We ran HSE06 on substitutional cobalt on the zinc site in sphalerite (ZnS) and found that its distance from the Co atom to its nearest neighbour, S (charge 0) is 2.32 Å, its displacement of the Co atom from the lattice site (charge 0) is 0.02 Å, its distance from the Co atom to its nearest neighbour, S (charge -1) is 2.29 Å and its displacement of the Co atom from the lattice site (charge -1) is 0.13 Å.